Li2UP2 in P-3m1 by r2SCAN+rVV10 => density 5.50 g/cm³, energy above competing phases -2 meV/atom, cohesive energy 4.25 eV/atom
Li18ZnNi3Mn4(CO3)8F18 in P-1 by r²SCAN => density 3.46 g/cm³, energy above competing phases 37 meV/atom
SnSb in P6_3/mmc by r2SCAN+rVV10 => density 5.68 g/cm³, energy above competing phases 46 meV/atom, cohesive energy 3.10 eV/atom, states at Fermi level 0.10 per eV per atom [expt.: SnSb (B1, Fm-3m): density = 6.94 g/cm³]
TlGaO2 in P2_12_12_1 by r2SCAN+rVV10 => density 8.15 g/cm³, cohesive energy 4.36 eV/atom
Zn2GeON2 in I-4m2 by r²SCAN => density 5.99 g/cm³, energy above competing phases 40 meV/atom, cohesive energy 3.94 eV/atom
HfTi5B4N4 in R-3m by r²SCAN => density 6.54 g/cm³, energy above competing phases 46 meV/atom, cohesive energy 6.80 eV/atom, states at Fermi level 0.25 per eV per atom
LuBiCl6 in R-3 by r2SCAN+rVV10 => density 4.57 g/cm³, energy above competing phases 21 meV/atom, cohesive energy 3.75 eV/atom
Si6O9N2 in R-3c by r2SCAN+rVV10 => density 2.60 g/cm³, energy above competing phases 9 meV/atom, cohesive energy 6.47 eV/atom
Ag2SnS2Cl2 in R-3m by r²SCAN => density 4.59 g/cm³, cohesive energy 2.97 eV/atom, states at Fermi level 0.427 per eV per atom
Gd3PSe3 in Pm-3m by r²SCAN => density 6.42 g/cm³, energy above competing phases 75 meV/atom, cohesive energy 5.26 eV/atom
K2Mn4FeAlO12 in C2/m by r2SCAN+U => density 3.45 g/cm³, energy above competing phases 5 meV/atom
AlSi2C2N in Pmn2_1 by r²SCAN => density 3.23 g/cm³, cohesive energy 6.19 eV/atom
BaInO in P4/mmm by r²SCAN => density 6.42 g/cm³, energy above competing phases 99 meV/atom, cohesive energy 4.19 eV/atom, states at Fermi level 0.18 per eV per atom
Hf3CuBe2Ge3 in P-62m by r²SCAN => density 10.11 g/cm³, energy above competing phases 29 meV/atom, cohesive energy 5.23 eV/atom, states at Fermi level 0.23 per eV per atom
LaMn3 in Pm by r²SCAN => density 5.95 g/cm³, energy above competing phases 127 meV/atom, cohesive energy 3.30 eV/atom, states at Fermi level 0.80 per eV per atom
RhTe2 in Pnma by GGA-PBEsol => density 8.50 g/cm³, energy above competing phases 27 meV/atom, states at Fermi level 0.41 per eV per atom [expt.: RhTe2 (pyrite, Pa-3): density = 8.84 g/cm³ (polycrystal)]
Ca2PbS3 in P-3m1 by r2SCAN+rVV10 => density 4.41 g/cm³, energy above competing phases 17 meV/atom, cohesive energy 4.66 eV/atom
Cu7Ni2Te12 in Pm by r2SCAN+rVV10 => density 6.92 g/cm³, energy above competing phases 31 meV/atom, cohesive energy 3.36 eV/atom, states at Fermi level 0.34 per eV per atom
Cu2CdSiTe2Se2 in Fmm2 by r2SCAN+rVV10 => density 5.70 g/cm³, energy above competing phases 31 meV/atom, cohesive energy 3.40 eV/atom
Hf2BTe in P6_3/mmc by r2SCAN+rVV10 => density 11.11 g/cm³, energy above competing phases -33 meV/atom, cohesive energy 6.43 eV/atom, states at Fermi level 0.47 per eV per atom
IrP2 in C2/c by r²SCAN => density 9.19 g/cm³, energy above competing phases 16 meV/atom, cohesive energy 5.44 eV/atom [expt.: IrP2 (P21/c): density = 9.325 g/cm³ (x-ray)]
B6TeO12 in R-3 by r²SCAN => density 2.79 g/cm³, energy above competing phases 56 meV/atom, cohesive energy 6.02 eV/atom
Sb5Te4 in P-3m1 by r2SCAN+D4 => density 6.53 g/cm³, energy above competing phases 60 meV/atom, states at Fermi level 0.47 per eV per atom
CsSi8H in P2_1/m by r²SCAN => density 2.78 g/cm³, energy above competing phases 52 meV/atom, cohesive energy 4.05 eV/atom
Sc2O in P4_2/mnm by r²SCAN => density 3.82 g/cm³, energy above competing phases 58 meV/atom, cohesive energy 5.72 eV/atom, states at Fermi level 0.71 per eV per atom
cubic YOF in F-43m by r²SCAN => density 5.28 g/cm³, cohesive energy 6.78 eV/atom [expt.: YOF (phase not stated): density = 5.18 g/cm³]
Sc3Os3Ge2B in P-62m by r²SCAN => density 10.74 g/cm³, energy above competing phases -43 meV/atom, cohesive energy 6.33 eV/atom, states at Fermi level 0.27 per eV per atom
Y3AlTe6 in Cmc2_1 by r2SCAN+rVV10 => density 5.45 g/cm³, energy above competing phases 44 meV/atom, cohesive energy 4.52 eV/atom
ZrSb4O8 in P-4b2 by r2SCAN+rVV10 => density 5.32 g/cm³, energy above competing phases 104 meV/atom, cohesive energy 4.96 eV/atom
chalcopyrite BeSiP2 by r²SCAN => density 2.46 g/cm³, energy above competing phases -153 meV/atom, cohesive energy 4.27 eV/atom
CoBO3 in C2/c by r²SCAN => density 5.27 g/cm³, energy above competing phases 52 meV/atom, cohesive energy 5.77 eV/atom
CsKGa2O4 in Pbca by r2SCAN+rVV10 => density 4.76 g/cm³, energy above competing phases 23 meV/atom, cohesive energy 4.41 eV/atom